formula & symmetry & theory & net magnetic moment [μB per atom] \\
\hline
Be$_2$H$_2$S$_3$O$_{12}$ & P1 & DFT (PBE) & 0.0 \\
NaMo2O4 & P-1 & r2SCAN+U & 0.0 \\